Formula  Symmetry  Case  Theory  Average volume per atom [A^3/atom]
rhombohedral ordered Mg0.5Zn0.5S0.5Se0.5  R3m, rhombohedral  biaxially strained by +1.5% in the (10-10) plane  DFT (LDA)  22.4
tetragonal Hf2MoAu  P4/mmm, tetragonal  -  hybrid DFT (HSE06)  18.8